First-principles data

## Au3Sn6BiSb2 in C2/m, #12, uniaxial [001] strain of -0.75%
PET-OMat-S (machine-learned potential) results
total energy per atom referenced to zero strain: 0.296 meV atom⁻¹
uniaxial normal stress (compression negative): -0.453 GPa

## BaSrAs2 in P-6m2, #187
r2SCAN results
directional harmonic mean hole mass ⟨1/mh*⟩⁻¹: 0.731 m_e

## AgTaCu2 in P-6m2, #187
PBEsol results
Debye temperature from elastic wave velocities: 257.5 K

## HgZn7S6Te2 in P3m1, #156, +2% equibiaxial strain in (0001)
r2SCAN results
a: 4.061 Å
lattice parameter c: 25.89 Å
density ρ: 4.965 g cm⁻³
mean nearest-neighbor separation: 2.393 Å
min. Te–1NN distance: 2.570 Å
distance from Te to its farthest first-shell neighbor: 2.645 Å